Formula & Space group & Method & Volume [Å³/atom] \\
\hline
Mo1 Ti1 & Pm-3m & DFT-PBE & 15.8 \\
Cs1 O4 Si1 V1 & P6_3 & PBE+U & 18.3 \\